| crystal | system | theory | remark | result |
|---|---|---|---|---|
| a-InGaZnO4 surface, OH coverage 6.9 nm⁻² | reaction O-SnMe(NMe2)2* + H2O → O-SnMe(NMe2)(OH)* + HNMe2 (co-reactant's ligand exchange; following O-H* + SnMe(NMe2)3 → O-SnMe(NMe2)2* + HNMe2; the grafted Sn is bonded to two O of the surface), 1.16 nm² surface cell | r2SCAN+rVV10 | one patch of a glass that a learned potential made | interatomic distance of the newly created Sn-O bond in the reaction product 1.97 Å |
| amorphous Al2O3 with 7.2×10¹⁴ OH/cm² | reaction SnCl4 → SnCl3* + Cl*, 1.11 nm² supercell | r2SCAN+rVV10 | one patch of a glass that a learned potential made; other bonds change too; the slab has a lower form | interatomic distance across the newly formed Sn–O bond in the relaxed product 2.39 Å; interatomic distance across the newly formed Cl–Al bond in the relaxed product 2.15 Å |
| hydroxylated wurtzite ZnO(0001) (5.6 bridging OH nm⁻²) | reaction O-H* + SnMe(NMe2)3 → O-SnMe(NMe2)2* + HNMe2 (first ligand exchange), 1.08 nm² surface cell | r2SCAN+rVV10 | the polar slab has an unscreened field | interatomic distance of the newly created Sn-O bond in the reaction product 2.14 Å |